transition-state theory on r2SCAN+rVV10 gives isopropanol adsorbed on amorphous Al2O3 surface bearing 7.2 OH groups per nm² (1.11 nm² cell, gas at 10 Pa) (remark: not checked against measurements; one patch of a glass that a learned potential made; the slab has a lower form) a log10 of the equilibrium fractional coverage by the intact molecule at 250 °C, ignoring reactions of -2.0.
transition-state theory on r2SCAN+rVV10 gives tricarbonyl(trimethylenemethane)ruthenium adsorbed on a full inhibitor layer of trichloro(propyl)silane (bound by Si(nPr)Cl3 + H* → SiC3H7Cl2* + HCl; 2.6 per nm²) on non-crystalline Si3N4 with 4.3 surface NH2 and 4.3 surface NH per square nanometer (1.16 nm² cell, gas at 10 Pa) (remark: not checked against measurements; one patch of a glass that a learned potential made; the slab has a lower form; with estimated vibrations) a log10 of the equilibrium fractional coverage by the intact molecule at 250 °C, ignoring reactions of -8.5.
transition-state theory on optB88-vdW//r2SCAN+rVV10 gives MoO2Cl2 adsorbed on a full inhibitor layer of (dimethylamino)trimethylsilane (bound by SiMe3(NMe2) → SiC5H14N* + ½ H2; 1.9 per nm²) on bare Ru(0001) (1.57 nm² cell, gas at 10 Pa) (remark: not checked against measurements; it binds more strongly between the inhibitors; with estimated vibrations) a log10 of the equilibrium fractional coverage by the intact molecule at 400 °C, ignoring reactions of -6.9.
transition-state theory on rev-vdW-DF2//r2SCAN+rVV10 gives MoCl5 adsorbed on a full inhibitor layer of iodoethane (bound by EtI → C2H4* + I* + ½ H2; 2.7 per nm²), less one molecule per cell, on pristine W(110) (1.48 nm² cell, gas at 10 Pa) (remark: not checked against measurements; the inhibitors move aside, over an unknown barrier; the reference layer relaxed to a lower form; with estimated vibrations) a log10 of the equilibrium fractional coverage by the intact molecule at 400 °C, ignoring reactions of 0.0.
transition-state theory on rev-vdW-DF2//r2SCAN+rVV10 predicts that bis(ethylcyclopentadienyl)ruthenium adsorbed on a full inhibitor layer of butanethiol (bound by BuSH → C4H9S* + ½ H2; 5.6 per nm²) on bare TiN(100) (1.78 nm² cell, gas at 10 Pa) (remark: not checked against measurements; its electronic state is in doubt; the reference layer relaxed to a lower form; with estimated vibrations) has a log10 of the equilibrium fractional coverage by the intact molecule at 250 °C, ignoring reactions of -11.2.
transition-state theory on rev-vdW-DF2//r2SCAN+rVV10 gives HCOOH adsorbed on methylated amorphous SiO2 with 2.8 × 10¹⁴ Si-CH3/cm² and 1.4 × 10¹⁴ OH/cm² (SiOCH model) (1.45 nm² cell, gas at 10 Pa) (remark: not checked against measurements; one patch of a glass that a learned potential made; the slab may have a lower form) a log10 of the equilibrium fractional coverage by the intact molecule at 250 °C, ignoring reactions of -6.1.
transition-state theory on ωB97M-V//r2SCAN+rVV10 gives (cyclopentadienyl)tris(dimethylamido)hafnium adsorbed on a full inhibitor layer of 1,3-dimethylimidazol-2-ylidene (bound by IMe + H* → C5H9N2*; 0.8 per nm²) on amorphous HfO2 surface bearing 6.7 OH groups per nm² (1.19 nm² cell, gas at 10 Pa) (remark: not checked against measurements; it binds more strongly between the inhibitors; one patch of a glass that a learned potential made; with estimated vibrations) a log10 of the equilibrium fractional coverage by the intact molecule at 250 °C, ignoring reactions of -6.8.
transition-state theory on rev-vdW-DF2//r2SCAN+rVV10 gives tetrakis(dimethylamido)hafnium adsorbed on a full inhibitor layer of 2,2,6,6-tetramethyl-3,5-heptanedione (enol) (bound by Hthd → C11H19O2* + ½ H2; 1.3 per nm²), less one molecule per cell, on bare Cu(111) (1.48 nm² cell, gas at 10 Pa) (remark: not checked against measurements; with estimated vibrations) a log10 of the equilibrium fractional coverage by the intact molecule at 250 °C, ignoring reactions of -5.4.
transition-state theory on r2SCAN+rVV10 gives tricarbonyl(trimethylenemethane)ruthenium adsorbed on a full inhibitor layer of ethanol (bound by EtOH + OH* → C2H5O* + H2O; 4.7 per nm²), less one molecule per cell, on amorphous Ta2O5 surface bearing 4.7 OH groups per nm² (1.27 nm² cell, gas at 10 Pa) (remark: not checked against measurements; one patch of a glass that a learned potential made; the slab has a lower form; with estimated vibrations) a log10 of the equilibrium fractional coverage by the intact molecule at 250 °C, ignoring reactions of -8.2.
transition-state theory on r2SCAN+rVV10 gives tricarbonyl(trimethylenemethane)ruthenium adsorbed on a full inhibitor layer of acetylacetone (enol) (bound by Hacac + OH* → C5H7O2* + H2O; 2.8 per nm²), less one molecule per cell, on Cu2O(100) model of the Cu native oxide, with 5.6 bridging OH sites per nm² (1.43 nm² cell, gas at 10 Pa) (remark: not checked against measurements; with estimated vibrations) a log10 of the equilibrium fractional coverage by the intact molecule at 250 °C, ignoring reactions of -8.3.
transition-state theory on r2SCAN+rVV10 gives bis(tert-butylimido)bis(dimethylamido)molybdenum adsorbed on a full inhibitor layer of butanethiol (bound by BuSH → C4H9S* + ½ H2; 5.9 per nm²) on pristine Mo(110) (1.54 nm² cell, gas at 10 Pa) (remark: not checked against measurements; with estimated vibrations) a log10 of the equilibrium fractional coverage by the intact molecule at 250 °C, ignoring reactions of -10.2.
transition-state theory on HSE06-D3(BJ)//r2SCAN+rVV10 gives MoO2Br2 adsorbed on H-terminated Si(100)-(2×1), one H per surface dimer atom (1.18 nm² cell, gas at 10 Pa) (remark: not checked against measurements) a log10 of the equilibrium fractional coverage by the intact molecule at 250 °C, ignoring reactions of -7.0.
transition-state theory on rev-vdW-DF2//r2SCAN+rVV10 gives acetylacetone (enol) adsorbed on amorphous TiO2 surface bearing 4.1 OH groups per nm² (1.46 nm² cell, gas at 10 Pa) (remark: not checked against measurements; one patch of a glass that a learned potential made) a log10 of the equilibrium fractional coverage by the intact molecule at 250 °C, ignoring reactions of -5.7.
transition-state theory on r2SCAN+rVV10 gives MoCl5 adsorbed on bare WC(0001), ending in W (0.88 nm² cell, gas at 10 Pa) (remark: not checked against measurements; a lower, reacted state exists; the adsorbed molecule has a nearly broken bond) a log10 of the equilibrium fractional coverage by the intact molecule at 250 °C, ignoring reactions of 0.0.
transition-state theory on ωB97M-V//r2SCAN+rVV10 predicts that GeH4 adsorbed on amorphous Si2N2O with 1.7 NH2, 3.4 OH and 3.4 NH per nm² (1.18 nm² cell, gas at 10 Pa) (remark: not checked against measurements; one patch of a glass that a learned potential made; the slab has a lower form) has a log10 of the equilibrium fractional coverage by the intact molecule at 250 °C, ignoring reactions of -7.7.